Computed values

a Σ13(320) grain boundary in Mo with C in hole 1 and C in hole 3 and O for its tight atom / LDA (CP2K, unrelaxed, basis: double-ζ polarised) / area-specific resistance (ASR) 1.126 fΩ m²
Si hopping along O-Si⁴⁺-O at a Si(001)/SiO2 interface, model A (around 16: Si-O-Si 140° and 162°) / PET-MAD (a learned potential) / E_f (relative to the atom in c-Si) 2.81 eV / energy difference for the hop (final minus initial) 1.34 eV
O/V(110) system after a total O2 exposure of 300 L at T = 600 K / kinetic Monte Carlo on PET-MAD (a learned potential) / O coverage 0.98 ML
Rh Σ5(210) grain boundary co-doped with one B atom in void 1 and one P atom in place of Rh at the roomy site / r2SCAN / segregation energy per point defect -1.27 eV / grain-boundary free volume 1.41 Å / area-specific resistance (ASR) 0.7448 fΩ m²
Al for Ge in plane 1 (site 3, with 1 Ge and 3 Si as neighbours) at a contact of amorphous Ti0.50(Si,Ge)0.50 on Si0.5Ge0.5, sample 11 / r2SCAN (VASP, relaxed) / segregation energy with respect to a bulk site -0.493 eV / shift in the Schottky barrier for electrons 0.589 eV / volume change on adding the dopant 0.772 Å3
Ir Σ11(113) grain boundary with C at interstitial site 1 / PET-MAD (a learned potential) / segregation energy per point defect -0.26 eV / grain-boundary energy γ_GB 0.116 J/m² / grain-boundary free volume 0.517 Å
Ga hopping along Si⁴⁺-O-Si⁴⁺ in amorphous SiO2 with an oxygen vacancy (across 47: Si-O-Si 167°) / HSE06 / E_f (relative to the atom in c-Si) 2.67 eV / energy difference for the hop (final minus initial) -0.136 eV / migration barrier E_m 0.0191 eV
O/Ru(0001) system after a total O2 exposure of 30 L at T = 450 K / kinetic Monte Carlo on r2SCAN (VASP) / O coverage 0.46 ML
insertion of Al(CH3) into the H3C–SiH2Cl bond / OrbMol (a learned potential, on PBE0 structures) / barrier to insertion 110.83 kJ mol⁻¹ / ΔE_r -93.94 kJ mol⁻¹ / singlet-triplet energy difference of the attacking reactant 135.27 kJ mol⁻¹
Se_Si defect coordinated to 3 Ti and 3 Si at site 1 in plane 1 of Si/a-Ti0.50Si0.50 junction sample 2 / r2SCAN (VASP, relaxed) / segregation energy with respect to a bulk site -2.23 eV / shift in the Schottky barrier for electrons -0.011 eV / volume change on adding the dopant 3.15 Å3
substitutional Sb on Si site 1 of plane 2, with 4 Si nearest neighbors, in sample 15 of an amorphous Ti0.50Si0.50 contact to Si / r2SCAN (VASP, relaxed) / segregation energy with respect to a bulk site -0.318 eV / shift in the Schottky barrier for electrons -0.279 eV / volume change on adding the dopant 8.19 Å3
oxygen on a monolayer of Ag on Au on Ag(111) at +2% strain / PET-MAD (a learned potential) / E_ads(O) at 1/4 ML -1.51 eV / ΔE_ads(O, 1/4 → 1/2 ML) -0.345 eV / ΔE_ads(O, 1/2 → 1 ML) 0.949 eV / out-of-plane O vibration frequency at 1/4 monolayer 351 cm^-1
B_Si defect coordinated to 1 Ti and 4 Si at site 2 in plane 1 of Si/a-Ti0.33Si0.67 junction sample 3 / PET-MAD (a learned potential, unrelaxed) / segregation energy with respect to a bulk site -0.179 eV
sample 4 of the S-doped amorphous Ti0.62(Si,Ge)0.38 contact on Si0.5Ge0.5 (dopant replacing Si at film site 8, next to 9 Ti and 2 Si) / PET-MAD (a learned potential, unrelaxed) / segregation energy with respect to a bulk site -1.36 eV
O2 on Nb(110) with 1/2 ML O* / PET-MAD (a learned potential) / O2 dissociation energy barrier ΔE‡ 0.00 eV / dissociative chemisorption energy ΔE_diss of O2 -10.5 eV
substitutional As on Si site 1 of plane 2, with 4 Si nearest neighbors, in sample 10 of an amorphous Ti0.50Si0.50 contact to Si / PET-MAD (a learned potential, unrelaxed) / segregation energy with respect to a bulk site -0.125 eV
O2 on Os_ML/Cu(111) (ε = +4%, θ_O = 3/4 ML) / r2SCAN (VASP) / O2 dissociation energy barrier ΔE‡ 1 eV / dissociative chemisorption energy ΔE_diss of O2 -2.89 eV / work function prior to adsorption of O2 6.31 eV
substitutional Ga on Si site 4 of plane 3, with 4 Si nearest neighbors, in sample 14 of an amorphous Ti0.50Si0.50 contact to Si / r2SCAN (VASP, relaxed, force limit: 0.01) / segregation energy with respect to a bulk site -0.882 eV / shift in the Schottky barrier for electrons 0.296 eV / volume change on adding the dopant 1.29 Å3
sample 23 of the Si/amorphous Ti0.50Si0.50 junction with Si replaced by P at site 4 of the film (neighbour shell of 8 Ti and 1 Si) / r2SCAN (VASP, relaxed) / segregation energy with respect to a bulk site -1.50 eV / shift in the Schottky barrier for electrons -0.0239 eV / volume change on adding the dopant -1.48 Å3
Na hopping along O-Bi(for Si⁴⁺)-CH2(for O) in amorphous SiO2, model D (around 16: Si-O-Si 115° and 123°) / PET-MAD (a learned potential) / E_f (relative to the atom in c-Si) -4.53 eV / energy difference for the hop (final minus initial) 0.931 eV
insertion reaction SiH(NH2) + H3Sn–I → H3Sn–SiH(NH2)–I / OrbMol (a learned potential, on PBE0 structures) / E(separated reactants) − E(complex) 16.54 kJ mol⁻¹ / barrier to insertion -0.62 kJ mol⁻¹ / ΔE_r -140.45 kJ mol⁻¹
Σ13(510) CSL boundary in W containing a roomy-site monovacancy and decorated with Si in interstitial void 1 / r2SCAN (our DFT code, on a learned potential's structure) / area-specific resistance (ASR) 1.514 fΩ m²
atomic oxygen on the Ni monolayer supported on Cu(111) at a strain of -2% / HSE06 (our DFT code) / E_ads(O) at 1/4 ML -2.20 eV / adsorption-induced work-function shift ΔΦ at θ = 1/4 ML 0.83 eV
O/Ir(111) system after a total O2 exposure of 30 L at T = 200 K / the mean of r2SCAN and BEEF-vdW / adsorption energy E_ads of the final O adatoms -1.26 eV / integral adsorption energy per O atom -1.38 eV
Si hopping along O-Si⁴⁺-NH(for O) at a rough Si(001)/SiO2 interface (around 1: Si-O-Si 115° and 132°) at +3.9% strain / HSE06 (CP2K, on relaxed structures) / E_f (relative to the atom in c-Si) 3.50 eV / energy difference for the hop (final minus initial) 1.30 eV
B hopping along Si²⁺-O-Si⁴⁺ at a Si(001)/SiO2 interface, model B (across 21: Si-O-Si 150°) at +2.0% strain / PET-MAD (a learned potential) / energy difference for the hop (final minus initial) 0.562 eV / migration barrier E_m 1.05 eV
O hopping along Si⁰-Si³⁺-O at a Si(001)/SiO2 interface, model B (entry 4: Si-Si 2.36 Å, Si-O-Si 134°) / PET-MAD (a learned potential) / energy difference for the hop (final minus initial) 5.88 eV / migration barrier E_m 6.17 eV
atomic oxygen on the Al monolayer supported on Ru(0001) at a strain of +3% / r2SCAN (our DFT code) / E_ads(O) at 1/4 ML -4.58 eV / ΔE_ads(O, 1/4 → 1/2 ML) -4.68 eV / adsorption-induced work-function shift ΔΦ at θ = 1/4 ML 0.33 eV / out-of-plane O vibration frequency at 1/4 monolayer 474 cm^-1
Σ5(310) GB of Cu with the loose-site Cu atom replaced by S / r2SCAN (our DFT code, on a learned potential's structure) / area-specific resistance (ASR) 0.9028 fΩ m²
S-doped Mo Σ3(112) GB (substitution at the open site, 2-fold cell) / LDA (SIESTA, unrelaxed, basis: double-ζ polarised) / area-specific resistance (ASR) 0.7532 fΩ m²
Se for Ge in plane 4 (site 4, with 3 Ge and 1 Si as neighbours) at a contact of amorphous Ti0.50(Si,Ge)0.50 on Si0.5Ge0.5, sample 2 / r2SCAN (VASP, relaxed) / segregation energy with respect to a bulk site -0.439 eV / shift in the Schottky barrier for electrons -0.319 eV / volume change on adding the dopant 6.47 Å3
Ru grain boundary on (20-21) with interstitial hole 3 occupied by O / PET-MAD (a learned potential) / segregation energy per point defect -1.27 eV / grain-boundary energy γ_GB -0.0248 J/m² / grain-boundary free volume 0.337 Å